DFT results

BaCaGa3 in Cmcm | r2SCAN | Ba 5p orbital occupancy per atom: 6.0 | Ba 5p-band center vs. EF (occupied states): -13.42 eV | Ga 4s orbital occupancy per atom: 1.2 | Ga 4s-band center vs. EF (occupied states): -6.08 eV | Ga 4p orbital occupancy per atom: 2.7 | Ga 4p-band center vs. EF (occupied states): -1.84 eV
NbNiPtTa in P4mm | r2SCAN | Pt 5d orbital occupancy per atom: 8.8 | Pt 5d-band center vs. EF (occupied states): -4.26 eV
H5In2Re in I4mm | r2SCAN+rVV10 | Re 5d orbital occupancy per atom: 6.3 | centre of gravity of the occupied Re 5d states with respect to the top of the valence band: -2.72 eV | In 5s orbital occupancy per atom: 1.3 | centre of gravity of the occupied In 5s states with respect to the top of the valence band: -4.17 eV | In 5p orbital occupancy per atom: 1.5 | centre of gravity of the occupied In 5p states with respect to the top of the valence band: -2.69 eV
CaCo2GeP in I4mm | r2SCAN | P 3p orbital occupancy per atom: 3.9 | P 3p-band center vs. EF (occupied states): -4.73 eV